At the vdW-DF-cx level, tetragonal Si2Sn (space group P4/nmm, #129) (remark: doubtful: it includes the strain energy of another functional's geometry) shows a formation energy from the elements of 0.27 eV atom⁻¹.

According to M06-2X, orthorhombic ordered AlP0.5As0.25Sb0.25 (space group Amm2, #38) (+1.5% biaxial strain in the (001) plane, other dimensions held) has a calculated minimum vertical band gap of 3.479 eV.

At the AM05 level, tetragonal Au2InNi (space group I4/mmm, #139) (on the lattice of Au2AgIn) shows a calculated energy gap of 0.00 eV.

According to DD-r2SCANH, monoclinic AuLiRb2Se2 (space group C2/m, #12) has a calculated energy gap of 3.80 eV.

At the SevenNet-l3i5+D3(BJ) (machine-learned potential) level, tetragonal HfO4Pt (space group I41md, #109) shows a lowest ω_opt(Γ) (< 0 if imaginary) of 75.18 1/cm.

At the HSE06 level, yavapaiite-type BaGeO8P2 shows a calculated energy gap of 6.61 eV.

According to PET-MAD-S 1.6 (machine-learned potential), rhombohedral F8Li6Sr (space group R-3, #148) has a C44 of 25.67 GPa, a polycrystalline Poisson's ratio ν (Hill average) of 0.310, a longitudinal acoustic velocity (polycrystalline average) of 5.612 km/s, a transverse wave speed cT in a polycrystalline solid of 2.944 km/s and a θD from elastic constants of 447.8 K.

At the LDA level, tetragonal Ag2AlBSe4 (space group I-4, #82) (remark: doubtful) shows a hole eff. mass (directional harmonic avg.) of 0.679 m0.

At the SCAN+rVV10 level, tetragonal AgNiTi (space group I4mm, #107) shows an average volume per atom of 14.2 Å3/atom.

According to PBEsol, tetragonal AlSiSrZn2 (space group I4mm, #107) has a bulk modulus K of 66 GPa.

At the r2SCAN level, orthorhombic InPt2Zn (space group Pmm2, #25) (+0.5% biaxial strain in the (010) plane) shows a lowest ω_opt(Γ) (< 0 if imaginary) of 48.48 1/cm.

According to HSE06, monoclinic Cs2Mg2S4Sr (space group C2/m, #12) (+1.6% biaxial strain in the (001) plane) has a unit cell dimension a of 16.62 Å, a lattice constant b of 4.321 Å, a c-axis length of 8.157 Å, a density of 3.189 g/cm³, a mean distance to the closest neighbouring atom of 2.749 Å and a shortest S–neighbor distance in the first coordination shell of 2.392 Å.

At the HSE06 level, VAuGa2 (space group P4/mmm) shows an average volume per atom of 15.2 Å3/atom.

At the r2SCAN level, tetragonal BaSbY (space group P4/nmm, #129) shows an average volume per atom of 36.6 Å3/atom.

According to r2SCAN, MgCd2ZnTe4 (space group R3m) has a lowest ω_opt(Γ) (< 0 if imaginary) of 25.38 1/cm, an average ε∞ of 6.880 and a directionally averaged long-wavelength refractive index of 2.623.

According to HSE06, tetragonal F2Rb (space group I4/mmm, #139) has a lowest ω_opt(Γ) (< 0 if imaginary) of -33.75 1/cm.